Q: What does PBE+rVV10L give for SrCaPt6O8 (space group #200)?
A: The density of states within about 0.4 eV of the Fermi energy is 0.221 states/eV per atom.

Q: What does TPSS give for a neutral Al-on-Ni antisite in GaNi2Al (space group Fm-3m) (32-atom cell)?
A: The density of states within about 0.4 eV of the Fermi energy is 0.388 states/eV per atom.

Q: What does LAK give for Hf2Zr2TiN5 (space group #71)?
A: The density of states within about 0.4 eV of the Fermi energy is 0.333 states/eV per atom.

Task: estimate the GFN1-xTB (tight binding) result for thiospinel LiTi2S4.
Answer: density of states within about 0.4 eV of the Fermi energy 0.866 states/eV per atom